RPBE gives B2 CoFe a density of states within about 0.2 eV of the Fermi energy of 0.809 states/eV per atom, a mean magnitude of the group velocity on the Fermi surface of 3.923 10⁵ m/s, a spin polarisation near the Fermi level of -64.61 % and a largest single-site spin moment (m_max) of 2.674 Bohr magnetons. Measurements on it find an ordered moment of 2.8 μB (for Fe, ordered alloy, approximate, neutron diffraction and magnetization).
rev-vdW-DF2 gives MoSnTe4 [P2/m] a density of states within about 0.2 eV of the Fermi energy of 0.659 states/eV per atom.
PBE predicts that CrTiN2 [No. 123] (on the lattice of CrZrN2) has a density of states within about 0.2 eV of the Fermi energy of 0.436 states/eV per atom, a mean magnitude of the group velocity on the Fermi surface of 4.560 10⁵ m/s, a spin polarisation near the Fermi level of 5.31 %, a G_VRH of 99.90 GPa, a Young's modulus E in the Hill approximation of 232.5 GPa and an elastic tensor component C11 of 275.7 GPa.
PBE+D3 gives Ga2B3N4Sb [No. 160] (remark: doubtful) a density of states within about 0.2 eV of the Fermi energy of 0.083 states/eV per atom.
optB88-vdW predicts that ReSSe [No. 186] (on the lattice of WSSe) has a density of states within about 0.2 eV of the Fermi energy of 1.041 states/eV per atom.
LDA predicts that GeBiGaTe4 [No. 160] (+2% biaxial strain in the (0001) plane, other dimensions held) (remark: doubtful) has a density of states within about 0.2 eV of the Fermi energy of 0.253 states/eV per atom.
PBEsol predicts that Ta2Cl [No. 12] has a density of states within about 0.2 eV of the Fermi energy of 0.624 states/eV per atom and a mean magnitude of the group velocity on the Fermi surface of 4.351 10⁵ m/s.
PBE gives Ag6InSn [No. 123] (+2% biaxial strain in the (100) plane) (remark: doubtful) a density of states within about 0.2 eV of the Fermi energy of 0.265 states/eV per atom.
PBE predicts that Ti5Nb [No. 47] (-1.2% biaxial strain in the (010) plane) has a density of states within about 0.2 eV of the Fermi energy of 1.694 states/eV per atom and a mean in-plane stress σ_∥ (positive = tensile) of -0.466 GPa.
PBEsol+D3(BJ) gives beta′-AgCd a density of states within about 0.2 eV of the Fermi energy of 0.236 states/eV per atom, a mean magnitude of the group velocity on the Fermi surface of 15.77 10⁵ m/s, a G_VRH of 26.26 GPa, a Young's modulus E in the Hill approximation of 73.53 GPa, an elastic tensor component C11 of 126.3 GPa and an elastic tensor component C12 of 120.8 GPa.
PBEsol gives TiBiFe2O6 [No. 146] (at 6 GPa) (remark: not the ground state) a density of states within about 0.2 eV of the Fermi energy of 0.584 states/eV per atom, a spin polarisation near the Fermi level of -90.90 % and a largest single-site spin moment (m_max) of 3.483 Bohr magnetons.
PBEsol gives PbCdSeTe [No. 38] (at 2 GPa) a density of states within about 0.2 eV of the Fermi energy of 0.127 states/eV per atom.
PBE predicts that WZr2TiSi4 [No. 6] (on the lattice of HfZr2TiSi4) has a density of states within about 0.2 eV of the Fermi energy of 0.580 states/eV per atom.
PW91 predicts that TaSi4C5 [R3m] has a density of states within about 0.2 eV of the Fermi energy of 0.242 states/eV per atom.
PBE predicts that MoW2NbC4 [No. 25] (at 5 GPa) has a density of states within about 0.2 eV of the Fermi energy of 0.362 states/eV per atom.
PBE gives InGaSe2 [No. 123] (+3% biaxial strain in the (001) plane) a density of states within about 0.2 eV of the Fermi energy of 0.400 states/eV per atom.